Simulation summary

Q: What does a mean-field microkinetic model on optB88-vdW//rev-vdW-DF2 (worse than guessing on published processes) give for thermal ALD of TiSi2 on Si-terminated C49-TiSi2(021) (axes a < c < b) from Ti(CH3)Cl3, then Si2H6 (doses: 10 Pa for 2 s then 100 Pa for 10 s, with 5 s purges) (remark: this model missed its lab check; the model has no sink for the precursor's carbon, so any that stays limits growth; no growth of TiSi2, with solid C favoured; that may be false, as this functional puts deposition too far uphill)?
A: The net growth per cycle (GPC) of Si at 100 °C is 0.00 atoms/nm², the net growth per cycle (GPC) of Ti at 100 °C is 0.00 atoms/nm², the net growth per cycle (GPC) of Si at 200 °C is 0.00 atoms/nm², the net growth per cycle (GPC) of Ti at 200 °C is 0.00 atoms/nm², the net growth per cycle (GPC) of Si at 300 °C is 0.00 atoms/nm² and the net growth per cycle (GPC) of Ti at 300 °C is 0.00 atoms/nm².